Calculated properties

Crystal & Symmetry & Case & Theory & Remark & Result \\
\hline
ordered NaCdAs$_{0.25}$P$_{0.75}$ & P$\bar{4}$3m & - & DFT-LDA & - & volume 21 Å3/atom \\
Mo$_6$IrCu & Pm$\bar{3}$ & - & GGA-PBEsol & - & electronic density of states near the Fermi level (within about 0.4 eV) 0.988 states/eV per atom \\
Y$_6$SbP$_2$Se$_3$ & P$\bar{1}$ & Br-on-P substitution, 1 in 6 & r²SCAN & - & electronic density of states near the Fermi level (within about 0.4 eV) 0.349 states/eV per atom \\
HfAu$_5$ & C2/m & (100) facet, 13.2 Å film & DFT-LDA & - & electronic density of states near the Fermi level (within about 0.2 eV) 0.457 states/eV per atom \\
ZnSnGe$_2$O$_7$ & C2 & Si-on-Sn substitution, 1 in 4 & GGA-PBEsol & - & calculated largest spacing between adjacent energy levels near the Fermi level 2.200 eV; calculated gap between the highest occupied and lowest unoccupied levels 2.200 eV \\
Y$_4$RhAl & F$\bar{4}$3m & Tl-on-Al substitution, 1 in 4 & PET-OMAD-S (machine-learned potential) & - & energy of substitution 0.0 eV \\
Ti2SnN & R3m & (11-20) surface, 7.7 Å film & HSE & - & calculated band gap E$_g$ 0.0 eV \\
SrCr$_2$As$_2$ & I4/mmm & neutral Cr vacancy, 25-atom cell, from the pure elements & HSE & not the ground state; doubtful: it includes the strain energy of another functional's geometry & defect formation energy -0.3 eV \\
Hf$_2$PdCu$_2$ & P4/mbm & (100) facet, 13.6 Å film & r²SCAN & - & calculated band gap E$_g$ 0.0 eV \\
rhombohedral AlCoF6 & R-3 & Si substitutional on Al, 1-in-4 replacement & r²SCAN & - & a 4.894 Å; cell parameter along the c axis 12.93 Å; average bond length at the dopant site (6 nearest neighbors) 1.694 Å; relative variation of the volume per atom -0.945 % \\
ordered PdTe$_{1.25}$S$_{0.75}$ & P3m1 & neutral Te vacancy (site 2 of 5), 36-atom cell, from the pure elements & HSE & doubtful: it includes the strain energy of another functional's geometry & defect formation energy 0.1 eV \\
ordered Sn$_{0.6}$Ge$_{0.4}$S$_{0.4}$Se$_{1.6}$ & P$\bar{3}$m1 & Cl-on-S substitution, 1 in 6 & optB86b-vdW & doubtful: it includes the strain energy of another functional's geometry & energy of substitution -0.4 eV \\